SiSeS, free-standing 2D crystal
functional: DFT (PBEsol)
remark: doubtful: it includes the strain energy of another functional's geometry
mixing enthalpy ΔH_mix with respect to SiS₂ and SiSe₂ in the same 2D structure: 3.796 meV/atom